Simulation summary

formula & space group & functional & surface formation energy [J/m²] \\
\hline
Pb2Te3(11-1) slab & C2/c, monoclinic & r2SCAN+rVV10 & 0.31 \\